compound & method & remark & log10 of the first-order rate coefficient at the high-pressure limit, in s⁻¹, at 200 °C & log10 of the first-order rate coefficient at the high-pressure limit, in s⁻¹, at 300 °C & log10 of the first-order rate coefficient at the high-pressure limit, in s⁻¹, at 400 °C \\
\hline
gas-phase reaction PH2(iPr) → PH3 + propene & transition-state theory on PBE0-D3(BJ) & not checked against measurements & -16.8 & -11.5 & -7.7 \\
the gas-phase reaction MoHF4 → MoF3 + HF & transition-state theory on PBE0-D3(BJ) & not checked against measurements; the products need a change of spin & -3.4 & -0.4 & 1.7 \\
the gas-phase reaction HfCp2(OtBu)2 → HfCp2(OH)(OtBu) + Me2C=CH2 & transition-state theory on ωB97M-V//PBE0-D3(BJ) & not checked against measurements & -15.0 & -10.0 & -6.4 \\
gas-phase reaction Zr(MeCp)Et3 → Zr(MeCp)HEt2 + C2H4 & transition-state theory on ωB97M(2)//ωB97M-V & not checked against measurements; the saddle lies below the separated products & 1.2 & 3.2 & 4.6 \\
gas-phase reaction TaH(NMe2)4 → Ta(NMe2)3 + HNMe2 & transition-state theory on ωB97M(2)//PBE0-D3(BJ) & not checked against measurements; the saddle lies below the separated products & -9.5 & -5.5 & -2.7 \\
gas-phase reaction Hf(nPr)Cl3 → HfHCl3 + propene & transition-state theory on r2SCAN-D4//PBE0-D3(BJ) & not checked against measurements; the saddle lies below the separated products & 0.1 & 2.4 & 4.0 \\
gas-phase reaction As(NEt2)3 → As(NHEt)(NEt2)2 + C2H4 & transition-state theory on ωB97M-V//PBE0-D3(BJ) & not checked against measurements & -16.2 & -11.0 & -7.4 \\
gas-phase reaction Te(OiPr)2 → Te(OH)(OiPr) + propene & transition-state theory on ωB97M-V//PBE0-D3(BJ) & not checked against measurements & -12.6 & -7.9 & -4.6 \\
the gas-phase reaction Ge(OEt)2 → GeH(OEt) + MeCHO & transition-state theory on ωB97M-V & not checked against measurements; the saddle lies below the separated products & -3.2 & -0.3 & 1.7 \\
gas-phase reaction MoEt6 → MoHEt5 + C2H4 & transition-state theory on PBE0-D3(BJ) & not checked against measurements & 3.1 & 5.0 & 6.4 \\
gas-phase reaction TiCp2(OiPr)2 → TiCp2H(OiPr) + Me2CO & transition-state theory on PBE0-D3(BJ) & not checked against measurements & -9.1 & -5.2 & -2.5 \\
gas-phase reaction MoHI3 → MoI2 + HI & transition-state theory on ωB97M-V & not checked against measurements; unsure, as CCSD(T) disagrees; spin-contaminated; the products need a change of spin & -9.8 & -5.6 & -2.7 \\